First-principles data

[HSE06 on r2SCAN geometries] Si (Fd-3m), interstitial Zr at the 30° Shockley partial, Burgers vector 1/6⟨112⟩, line along ⟨110⟩, glide plane (111), core structure: glide set, with its core atoms paired along the line, one defect per 15.4 Å of line (remark: the same calculation in r2SCAN missed its lab check): binding energy to the dislocation (positive if they attract, Fermi level 0.16 eV above the valence band) = 0.86 eV, binding energy to the dislocation (positive if they attract, Fermi level 1.11 eV above the valence band) = 0.92 eV